Simulation summary

Sn vacancy in SnSiSe3 (space group P21/c) was studied in HSE06, where its (+2/0) defect level above the top of the valence band equals 0.06 eV, its (+2/0) defect level below the bottom of the conduction band equals 2.15 eV, its (0/-2) defect level above the top of the valence band equals 0.64 eV and its (0/-2) defect level below the bottom of the conduction band equals 1.57 eV.